[BEEF-vdW] Cd2Lu [P6/mmm]: formation enthalpy = -0.21 eV atom⁻¹
[DFT (r2SCAN)] Lu2NS [R3m]: formation enthalpy = -2.03 eV atom⁻¹
[DFT (r2SCAN)] LiSeAsS [Pm]: formation enthalpy = -0.69 eV atom⁻¹
[hybrid DFT (HSE06)] Sn2CSi [P-6m2]: formation enthalpy = 0.73 eV atom⁻¹
[PET-MAD-S 1.6 (machine-learned potential)] ordered InP0.75As0.25 [P3m1]: formation enthalpy = -0.37 eV atom⁻¹
[DFT (PBEsol)] CuMnIr2Mg8 [P422] (remark: not the ground state): formation enthalpy = -0.12 eV atom⁻¹
[DFT (PBEsol)] Lu2ScSn3O6 [C2/m]: formation enthalpy = -2.49 eV atom⁻¹
[hybrid DFT (HSE06)] NbHf2ZrN4 [P4/mmm] (remark: doubtful: it includes the strain energy of another functional's geometry): formation enthalpy = -1.60 eV atom⁻¹
[vdW-DF3-opt1] KPS3 [Immm]: formation enthalpy = -0.79 eV atom⁻¹
[DFT (r2SCAN)] Ti6N [Cmmm]: formation enthalpy = -0.60 eV atom⁻¹
[r2SCAN+SOC] Al3CuZr3Ge2 [P-62m] (remark: doubtful: it includes the strain energy of another functional's geometry): formation enthalpy = -0.65 eV atom⁻¹
[LAK] Ti2HfC3 [P3m1] (remark: doubtful: it includes the strain energy of another functional's geometry): formation enthalpy = -0.73 eV atom⁻¹